Calculated properties

crystal; space group; functional; remark; highest phonon wavenumber at q = 0 (without LO–TO splitting) [cm^-1]
Cu2GeSSe2; Cmc21; PBEsol; without LO-TO splitting; 320
MgPd3Au3; P63/m; PBEsol; without LO-TO splitting; 260
Cd3Zn2S2Te3; Imm2; PBEsol; without LO-TO splitting; 268
CoNiInSb; P21; PBEsol; without LO-TO splitting; 228
IrCoGe2; Fm-3m; PBEsol; without LO-TO splitting; 192
VMo2C2; R-3m; PBEsol; without LO-TO splitting; 707
MgZnIn; P-6m2; PBEsol; without LO-TO splitting; 182
Hf3Zr3AuSb2; P-62m; PET-OMat-S (machine-learned potential); without LO-TO splitting; 188
Au3Ag4; C2/m; PBEsol; without LO-TO splitting; 177
RuAgCu2; P3m1; PET-OMat-S (machine-learned potential); without LO-TO splitting; 234
IrRhZnSn; F-43m; MACE-MPA-0 (machine-learned potential); without LO-TO splitting; 174
Pt4AgCu5; P4/mmm; EAM (force field); without LO-TO splitting; 236
Sb3AsS6; P21/m; SevenNet-l3i5+D3(BJ) (machine-learned potential); without LO-TO splitting; 335
MgCuP; F-43m; PET-OMat-S (machine-learned potential); without LO-TO splitting; 320
ScPtPdIn; F-43m; MACE-MPA-0 (machine-learned potential); without LO-TO splitting; 186
Mg2Al2S3Te2; P-3m1; rVV10; without LO-TO splitting; 538
Ag2CdP2S6; C2/c; MACE-MPA-0+D3(BJ) (machine-learned potential); without LO-TO splitting; 524
Sc5Co4Cu; P4/mmm; PBEsol; without LO-TO splitting; 316
SrCa4Au2; P21/m; PBEsol; without LO-TO splitting; 244
NbWB; Cmcm; PBEsol; without LO-TO splitting; 617
Hf2ZnC; P63/mmc; PET-MAD-S 1.6 (machine-learned potential); without LO-TO splitting; 584
CaAg2GeSi; I4mm; SevenNet-l3i5 (machine-learned potential); without LO-TO splitting; 378
TiTa2Ru4Al; P4/mmm; PET-MAD-S 1.6 (machine-learned potential); without LO-TO splitting; 349
AgCu3Al2; P3m1; PBEsol; without LO-TO splitting; 316
IrPS3Se; C2/m; MACE-MPA-0+D3(BJ) (machine-learned potential); without LO-TO splitting; 491
LaPdSi; P63/mmc; PBEsol; without LO-TO splitting; 311
Ca5PdAu4; P4/mmm; PBEsol; without LO-TO splitting; 231
Zr2ZnIn; P4/mmm; PET-MAD-S 1.6 (machine-learned potential); without LO-TO splitting; 194
SrMg2In6; Immm; MACE-MPA-0 (machine-learned potential); without LO-TO splitting; 204
CoTeBr; C2/m; rVV10; without LO-TO splitting; 251
Zr2AlSi2; Immm; PBEsol; without LO-TO splitting; 440
Ca3Sn; P63/mmc; PET-MAD-S 1.6 (machine-learned potential); without LO-TO splitting; 218